Within r²SCAN+rVV10, C16H15NOS in Cc, monoclinic is found to have a V/N of 9.2 Å3/atom. Within r²SCAN+rVV10, In(O2)F4 in C2/m, monoclinic is found to have an O quadrupolar coupling constant CQ (absolute value) of 9.51 MHz, a highest-frequency O NQR line of 2.85 MHz, a Vzz at the F nucleus of -8.50 ×10²¹ V/m² and a F quadrupolar asymmetry parameter ηQ of 0.20. SrTmCuSe3 in Cmcm was studied in r2SCAN, where its Cu–Se nearest-neighbor distance equals 2.44 Å, its Tm–Se nearest-neighbor distance equals 2.82 Å and its Sr–Se nearest-neighbor distance equals 3.11 Å. MgNiPdGa in F-43m, cubic was studied in r2SCAN, where its real part of the dielectric constant at a wavelength of 633 nm equals -3.3 and its imaginary relative permittivity (2nk) at 633 nm equals 8.8. Within r2SCAN, MoO3 in Pc is found to have a number of electrons in occupied 4d states per Mo atom of 3.3, a molybdenum 4d band centre (filled states only, valence band top at zero) of -4.16 eV, a number of electrons in occupied 2p states per O atom of 4.7 and an oxygen 2p band centre (filled states only, valence band top at zero) of -2.45 eV. C8H4FN3O3 in P-1, triclinic was studied in r²SCAN+rVV10, where its number of electrons in occupied 2p states per C atom equals 2.5, its carbon 2p band centre (filled states only, valence band top at zero) equals -5.48 eV, its number of electrons in occupied 1s states per H atom equals 0.6, its hydrogen 1s band centre (filled states only, valence band top at zero) equals -6.45 eV, its number of electrons in occupied 2p states per O atom equals 4.5 and its oxygen 2p band centre (filled states only, valence band top at zero) equals -3.35 eV. Within r2SCAN, Lu3(SeO3)4F in P63 is found to have a CBM effective mass of 6.80 mₑ. Within r²SCAN+rVV10, K2Sb2Te3S in P1 is found to have an average K Bader charge of 0.80 e, an average Sb Bader charge of 0.71 e, an average Te Bader charge of -0.67 e and an average S Bader charge of -1.00 e. Within r²SCAN+rVV10, La4IrPdTe2 in P2/m is found to have a magnetic moment of 0.03 Bohr magnetons per atom. Tb5Ru19P12 in P-62m, hexagonal was studied in r2SCAN, where its average Tb Bader charge equals 1.66 e, its average Ru Bader charge equals -0.17 e and its average P Bader charge equals -0.41 e. EuAlTaO5 in C2/c, monoclinic was studied in r2SCAN, where its formation energy per atom equals -3.30 eV atom⁻¹. La2Ni3ZnP4 in P-4m2, tetragonal was studied in r2SCAN, where its electronic density of states at the Fermi level N(EF) equals 0.33 per eV per atom. Sc3ZrPt2 in Pmc21 was studied in r2SCAN, where its electronic density of states N(EF) with SO coupling equals 0.83 per eV per atom and its cohesive energy including spin-orbit coupling equals 5.65 eV atom⁻¹. Within r²SCAN+rVV10, Tl2TiBr2Cl4 in C2/m is found to have a V/N of 26.9 Å3/atom. V2Ir2GeSi in Pm, monoclinic was studied in r²SCAN shifted to the HSE06 gap, where its b-axis refractive index at 589 nm equals 7.82, its refractive index at 589 nm in a direction 34° from the a axis equals 7.88 and its n(589 nm) at 14° from c equals 7.94. Sr2Cu3AgSb4 in P-4m2, tetragonal was studied in r2SCAN, where its imaginary part of the interband dielectric function at 0.5 eV equals 37, its imaginary part of the interband dielectric function at 0.75 eV equals 19, its imaginary part of the interband dielectric function at 1 eV equals 12, its imaginary part of the interband dielectric function at 1.25 eV equals 6.2, its imaginary part of the interband dielectric function at 1.5 eV equals 4.4 and its imaginary part of the interband dielectric function at 2 eV equals 6.9. Within r2SCAN, Sr2Pd2Si in Fdd2, orthorhombic is found to have an average Bader volume of Sr of 19.9 Å³, an average Bader volume of Pd of 26.5 Å³ and an average Bader volume of Si of 24.6 Å³. Ba4Nb2TeO12 in R3m was studied in r2SCAN, where its E above hull equals 1 meV per atom, its cohesive energy Ec equals 5.84 eV atom⁻¹, its D_calc equals 6.37 g cm⁻³ and its formation enthalpy with spin-orbit coupling equals -2.817 eV atom⁻¹. Within r2SCAN, Ra2AmSnO6 in Fm-3m is found to have a magnitude of the Am spin magnetic moment with spin-orbit coupling of 4.38 Bohr magnetons and a total spin moment M_spin with spin–orbit coupling (SOC) of 4.83 μB per formula unit. Sr3PtGa3Ge2 in P-62m, hexagonal was studied in r2SCAN, where its Vzz at the Sr nucleus equals 2.35 ×10²¹ V/m², its Sr quadrupolar asymmetry parameter ηQ equals 0.83, its Sr quadrupolar coupling constant CQ (absolute value) equals 17.3 MHz, its highest-frequency Sr NQR line equals 2.72 MHz, its Vzz at the Ga nucleus equals -6.10 ×10²¹ V/m² and its Ga quadrupolar asymmetry parameter ηQ equals 0.35. Within r2SCAN, Mg8RhAg2 in C2/m is found to have a Vzz at the Rh nucleus of -1.78 ×10²¹ V/m², a Rh quadrupolar asymmetry parameter ηQ of 0.65, a Vzz at the Ag nucleus of 3.95 ×10²¹ V/m² and an Ag quadrupolar asymmetry parameter ηQ of 0.58. Within HSE06, C6H12O4·H2O in C2, monoclinic is found to have a calculated lowest direct bandgap of 7.77 eV and a bandgap calculated with spin–orbit coupling (SOC) of 7.42 eV. Tl2HfI5Cl in I4mm, tetragonal was studied in r²SCAN+rVV10 shifted to the HSE06 gap, where its n(0) equals 2.29, its electronic part of the relative permittivity (εel) equals 5.25, its refractive index at 589 nm equals 2.46, its long-wavelength refractive-index anisotropy equals 0.009, its Δn(589 nm) equals 0.000 and its optical absorption edge at 1 μm⁻¹ (direct transitions only) equals 2.90 eV. Rb3Y3ZrTe8 in R-3m, rhombohedral was studied in r²SCAN+rVV10, where its Zr–Te nearest-neighbor distance equals 2.96 Å, its Y–Te nearest-neighbor distance equals 3.07 Å and its Rb–Te nearest-neighbor distance equals 3.60 Å.